DFT results

## amorphous mixed oxide of indium, gallium and zinc in the atomic proportions 1:3:6, Zn atom (bonded to 4 O; 3.82 Å from the defect) at an O vacancy (charge 0; the missing O was bonded to 1 Ga and 2 Zn; nearest metals Zn at 1.3 Å, Ga at 1.6 Å, Ga at 2.8 Å, Zn at 2.9 Å and Zn at 3.4 Å)
HSE06 on r²SCAN geometries results
remark: such values missed their lab check; a learned potential made the glass
⁶⁷Zn quadrupolar coupling constant C_Q: -20.3 MHz

## amorphous mixed oxide of indium, gallium and zinc in the atomic proportions 2:1:3, Zn atom (bonded to 4 O; 3.55 Å from the defect) at interstitial H (charge -1; as a hydroxyl; nearest metals Zn at 2.5 Å, In at 2.7 Å, Zn at 2.7 Å, Zn at 2.8 Å and In at 3.1 Å)
DFT-r2SCAN results
remark: such values missed their lab check; a learned potential made the glass; metals trap two of the electrons, and in HSE06 such forms are almost never as stable as charge +1; includes a lasting rearrangement of the glass
⁶⁷Zn quadrupolar coupling constant C_Q: 13.5 MHz
ηQ: 0.42

## amorphous mixed oxide of indium, gallium and zinc in the atomic proportions 2:3:1, Zn atom (bonded to 5 O at 1.96 to 2.24 Å), pristine structure from quench run 7
DFT-r2SCAN results
remark: such values missed their lab check; a learned potential made the glass
⁶⁷Zn quadrupolar coupling constant C_Q: 31.0 MHz
ηQ: 0.37

## amorphous In-Zn oxide (In:Zn = 1:2), Zn atom (bonded to 4 O; 2.41 Å from the defect) at interstitial H (charge +1; as a hydroxyl; nearest metals Zn at 2.3 Å, Zn at 2.4 Å, In at 2.5 Å, Zn at 2.5 Å and Zn at 2.6 Å)
HSE06 on r²SCAN geometries results
remark: such values missed their lab check; a learned potential made the glass
⁶⁷Zn quadrupolar coupling constant C_Q: 16.6 MHz